Crystal & Symmetry & Method & Result \\
\hline
beta-KSiH3 & Pnma & DFT (r2SCAN) & energy of formation -0.2 eV/atom \\
KTlSn$_{2}$Cl$_{6}$ & C2/c, monoclinic & r²SCAN+rVV10 & mean Bader charge (K) 0.87 e; mean Bader charge (Tl) 0.76 e; mean Bader charge (Sn) 1.29 e; mean Bader charge (Cl) -0.70 e \\
ScZr$_{9}$Al$_{2}$ & P4/mmm, tetragonal & DFT (r2SCAN) & electrons per atom (filled shells, Sc 3d) 1.7; band centre from the Fermi level (filled shells, Sc 3d) -1.20 eV; electrons per atom (filled shells, Zr 4d) 3.1; band centre from the Fermi level (filled shells, Zr 4d) -1.41 eV; electrons per atom (filled shells, Al 3p) 2.4; band centre from the Fermi level (filled shells, Al 3p) -2.23 eV \\
Pd4ZnAl3 & R-3m & DFT (r2SCAN) & mean Bader charge (Pd) -1.48 e; mean Bader charge (Zn) 0.44 e; mean Bader charge (Al) 1.82 e \\
RbKPaBr6 & P-31c & r²SCAN+rVV10 & energy of formation -1.8 eV/atom \\
Ca$_{2}$Pd$_{6}$BAs & Pmmn, orthorhombic & DFT (r2SCAN) & field gradient Vzz (Ca) 0.30 ×10²¹ V/m²; field gradient's asymmetry (Ca) 0.28; quadrupole coupling size (Ca) 0.297 MHz; highest NQR line (Ca) 0.063 MHz; field gradient Vzz (B) 0.28 ×10²¹ V/m²; field gradient's asymmetry (B) 0.17 \\
Y5Ir19P12 & P-62m & DFT (r2SCAN) & states at the Fermi level per eV per atom of its element (Y 4d) 0.37; states at the Fermi level per eV per atom of its element (Ir 5d) 0.43; states at the Fermi level per eV per atom of its element (P 3p) 0.15 \\
C$_{16}$H$_{14}$K$_{2}$N$_{6}$O$_{5}$ & C2, monoclinic & r²SCAN+rVV10 & energy of formation -0.3 eV/atom \\
NaLi2RuF6 & R3, no. 146 & DFT (r2SCAN) & magnetisation 0.10 T \\
Ni$_{4}$Ga$_{3}$Al & R3, rhombohedral & DFT (r2SCAN) & elastic constant (C11) 266 GPa; elastic constant (C12) 116 GPa; elastic constant (C13) 123 GPa; elastic constant (C33) 251 GPa; elastic constant (C44) 82.7 GPa; elastic constant (C14) 7.9 GPa \\
Cr$_{3}$Ir$_{5}$ & Cmmm, orthorhombic & DFT (r2SCAN) & net spin moment (with spin-orbit coupling) 0.75 μB per formula unit \\
GdCrS$_{3}$ & Pnma, orthorhombic & DFT (r2SCAN) & calculated least direct gap 0.66 eV \\
YMgNi$_{4}$Sn$_{2}$ & R$\bar{3}$m, rhombohedral & DFT (r2SCAN) & unscreened plasma energy of free electrons 5.15 eV; least unscreened plasma energy over polarisations 4.48 eV; lowest plasmon 14.47 eV; plasmonic quality −ε1/ε2 at 633 nm 0.39; sunlight absorbed by an opaque piece 39 %; daylight through a 10 nm film 38 % \\
Ag3TcCl7 & Cm & r²SCAN+rVV10 shifted to the HSE06 gap & calculated onset above band gap 0.15 eV; onset of direct absorption at 10 per μm 2.27 eV; direct absorption at 589 nm 0.32 per μm; efficiency of an ideal solar cell 0.5 μm thick by direct absorption 18.6 % \\
Ni3Sn & Pmmn & DFT (r2SCAN) & bulk modulus 188 GPa \\
Pt$_{2}$MnAl & P4/mmm, tetragonal & DFT (r2SCAN) & shear modulus 86.7 GPa; Young's modulus 225 GPa; Poisson ratio 0.30; density 13.5 g/cm³; hydrostatic bulk modulus 188 GPa; universal anisotropy index 0.47 \\
MnFe & P$\bar{3}$m1, trigonal & DFT (r2SCAN) & interband ε2 (3 eV) 15; interband ε2 (5 eV) 5.8 \\
CuSe$_{2}$Br & P2$_{1}$/c, monoclinic & r²SCAN+rVV10 & electrons per atom (filled shells, Cu 3d) 9.7; band centre from the valence band top (filled shells, Cu 3d) -1.60 eV; electrons per atom (filled shells, Se 4p) 4.1; electrons per atom (filled shells, Br 4p) 5.6; band centre from the valence band top (filled shells, Br 4p) -2.75 eV \\
Ni5RhGa2 & Pbam & DFT (r2SCAN) & magnetisation 0.31 T; spin polarisation at Fermi level -51 % \\
full-Heusler Co$_{2}$VGa & - & DFT (r2SCAN) & bulk modulus 212 GPa \\
La$_{2}$NH$_{3}$ & C2/m, monoclinic & hybrid DFT (HSE06) & calculated least direct gap 2.66 eV; calculated band gap with spin-orbit coupling 2.39 eV \\
V(PO4)F & C2/c & r²SCAN+U shifted to the HSE06 gap & refractive index at 589 nm (at 58° from a) 1.81; refractive index at 589 nm (along b) 1.98; refractive index at 589 nm (at 30° from c) 2.26 \\
Rh$_{2}$HfGe & Cmcm, orthorhombic & DFT (r2SCAN) & mean interband ε2 from 800 to 2500 nm 16 \\
Pb4Cu(SO4)2(OH)6 & P-1 & DFT (r2SCAN) & sizes of spin moments (with spin-orbit coupling, Cu) 0.70 μB; net spin moment (with spin-orbit coupling) 1.00 μB per formula unit \\